Computed values

At the DFT (r2SCAN) level, tetragonal neodymium iron silicide NdFeSi [P4/nmm] shows a R(450 nm) of 42 %, a R(550 nm) of 42 %, a R(633 nm) of 47 % and a R(650 nm) of 48 %. According to DFT (r2SCAN), hexagonal Mg-Ag-Ga compound MgAg6Ga4 [P-6m2] has a R(450 nm) of 67 %, a R(550 nm) of 63 %, a R(633 nm) of 71 % and a R(650 nm) of 74 %. According to DFT (r2SCAN), orthorhombic Ag-Au-Zn compound Ag2Au4Zn [Cmmm] has a R(450 nm) of 57 %, a R(550 nm) of 81 %, a R(633 nm) of 89 % and a R(650 nm) of 90 %. At the DFT (r2SCAN) level, ErNi4Au [F-43m] shows a R(450 nm) of 59 %, a R(550 nm) of 65 %, a R(633 nm) of 66 % and a R(650 nm) of 66 %. According to DFT (r2SCAN), hexagonal Pd2Si has a R(450 nm) of 57 %, a R(550 nm) of 50 %, a R(633 nm) of 51 % and a R(650 nm) of 50 %. At the DFT (r2SCAN) level, YIrBi [P-62m] shows a R(450 nm) of 49 %, a R(550 nm) of 40 %, a R(633 nm) of 42 % and a R(650 nm) of 42 %. According to DFT (r2SCAN), tetragonal samarium silver silicide SmAg2Si2 [I4/mmm] has a R(450 nm) of 45 %, a R(550 nm) of 45 %, a R(633 nm) of 49 % and a R(650 nm) of 50 %. According to DFT (r2SCAN), monoclinic Ta-Pd-Au compound TaPd3Au4 [C2/m] has a R(450 nm) of 62 %, a R(550 nm) of 63 %, a R(633 nm) of 59 % and a R(650 nm) of 59 %. At the DFT (r2SCAN) level, tetragonal Ti-Rh compound Ti2Rh [I4/mmm] shows a R(450 nm) of 55 %, a R(550 nm) of 65 %, a R(633 nm) of 60 % and a R(650 nm) of 59 %. At the DFT (r2SCAN) level, Ca3Ag2Ge [P-3m1] shows a R(450 nm) of 47 %, a R(550 nm) of 52 %, a R(633 nm) of 56 % and a R(650 nm) of 57 %. According to DFT (r2SCAN), MgZrRuIr [F-43m] has a R(450 nm) of 46 %, a R(550 nm) of 38 %, a R(633 nm) of 58 % and a R(650 nm) of 60 %. According to DFT (r2SCAN), tetragonal Sc-Mg-Ni compound Sc4Mg3Ni [P4/mmm] has a R(450 nm) of 49 %, a R(550 nm) of 51 %, a R(633 nm) of 55 % and a R(650 nm) of 56 %.